First-principles data

PBEsol+D3(BJ) predicts that neutral S_Se (site 1 of 3) in Ga₈Se₃S₅ [#1] (32-atom cell, chemical potentials of the pure elements) (remark: doubtful: it includes the strain energy of another functional's geometry) has a ΔE_f of -0.44 eV. PBEsol predicts that In₃Ga₂P₅ [#119] has a reciprocal of the direction-averaged inverse hole effective mass of 0.157 m_e, a polycrystalline shear modulus in the Voigt-Reuss-Hill approximation of 38.33 GPa, an E_Hill of 97.84 GPa, an elastic modulus C11 of 131.2 GPa and an elastic modulus C12 of 30.37 GPa.